DFT results

At the PBEsol level, In2Al3P3As2 [Imm2, No. 44] shows a mean atomic volume of 23 Å3/atom.

According to r2SCAN, a neutral yttrium-on-calcium antisite defect (YCa) in CaY2Se4 [P2/m, No. 10] (28-atom host supercell) has a mean outward NN displacement Δr around the defect of -0.061 Å and a maximum atomic displacement in the host lattice of 0.072 Å.

At the LDA level, a neutral carbon-on-germanium antisite defect (CGe) (next to 2 Ge and 2 Si) in Ge3Si2C3 [Fmm2, No. 42] (40-atom host supercell) shows a theoretical maximum bandgap in the neighbourhood of the Fermi energy of 0.449 eV and a theoretical energy separation between the highest filled and lowest empty states of 0.449 eV.

According to EV93, substitutional zinc on the iron site (ZnFe) in SrLaFeSnO6 [Pc, No. 7] (1-in-4 replacement) (remark: not the ground state) has a cell spin magnetic moment of 14 Bohr magnetons and a maximum atom-resolved spin moment of 3.850 Bohr magnetons.

According to HSE06, a (100)-oriented TlCuBiCl6 surface [C2, No. 5] (13.8 Å thick film) has a theoretical band gap of 2.3 eV.

According to r²SCAN+D3(BJ), a (110)-oriented La2AgP2O surface [C2/m, No. 12] (8.0 Å thick film) has a surface energy γ of 1.3 J/m2.

According to r2SCAN, substitutional strontium on the rubidium site (SrRb) in RbCuC2 [P42/mmc, No. 131] (1-in-8 replacement) has a unit-cell edge length a of 4.875 Å, a unit-cell parameter c of 8.053 Å, an average distance from the dopant site to its 8 nearest neighbors of 2.908 Å and a relative change in volume per atom of -4.039 %.

At the PBEsol level, a (101)-oriented SrGaAlS4 surface [P4/nbm, No. 125] (9.2 Å thick film) shows a valence band maximum below the vacuum level of 6.0 eV.